First-principles data

We ran HSE06 on a near-interface V_P-H defect in an Al2O3/In-terminated InP(001) stack (2.0 Å into InP from interface 1 (cation-terminated top (001) face of InP, in contact with Al2O3)) (remark: one site in one model; shallow levels aren't counted; the passivant doesn't stay bonded at the defect; includes a wider rearrangement of the stack; its depth differs with its charge) and found that its lowest-energy charge state with the Fermi level at the InP valence band edge is 2 e and its stable charge state at the CBM of InP is 0.00 e.